Task: estimate the DFT (PBEsol) result for monoclinic MnVCo$_{6}$Ga$_{4}$ [C2/m].
Answer: magnetic moment 0.52 μB/atom

Q: What does DFT-LDA give for orthorhombic Co$_{4}$AlIn$_{2}$Ge [Pmmm] (+3% biaxial strain in the (001) plane)?
A: The magnetic moment is 0.25 μB/atom.

Q: What does DFT-LDA give for rhombohedral Ba$_{2}$CoSn [R3m]?
A: The magnetic moment is 0.00 μB/atom.

Q: What does optB88-vdW give for tetragonal Rh$_{2}$Cu$_{3}$ [I4/mmm] (at 16 GPa) (remark: doubtful)?
A: The magnetic moment is 0.01 μB/atom.